DFT results

We ran HSE06 hybrid DFT on Mn(Hf) in monoclinic hafnium dioxide (net magnetization 3 μB (q = 0), 4 μB (q = -1)) and found that its (0/-1) thermodynamic transition level above the valence band edge is 1.93 eV and its (0/-1) thermodynamic transition level below the conduction band edge is 3.79 eV.